Calculated properties

crystal  system  functional  remark  result
bare W(110)  reaction HfCp(NMe2)3 → C11H22HfN3* + H* (by C-H scission; HfCp(NMe2)3 = (cyclopentadienyl)tris(dimethylamido)hafnium) at a full inhibitor layer of methanesulfonic acid (bound by MeSO3H → CH3SO3* + ½ H2; 6.1 per nm²), 1.48 nm² cell  r²SCAN+rVV10  an inhibitor lifts off the surface, over an unknown barrier; an unconfirmed saddle; includes a rearrangement of the surface; the inhibitors move aside, over an unknown barrier  Bader charge on the reacting C atom in the transition state 0.60 e; Bader charge on the reacting H atom in the transition state -0.27 e
OH-terminated α-cristobalite SiO$_{2}$(101) with 4.9 OH nm⁻² as single silanols  reaction O-AlMe2* + NH2 → O-AlMe(CH2)* + NH3 (hydrogen abstraction by a radical; following O-H* + AlMe3 → O-AlMe2* + CH4; the grafted Al is bonded to one O and one OH of the surface), 1.63 nm² surface cell  r²SCAN+rVV10  charges from the smooth valence density  net Bader charge of the reacting C at the TS -0.74 e; net Bader charge of the reacting H at the TS 0.22 e; net Bader charge of the reacting N at the TS -1.05 e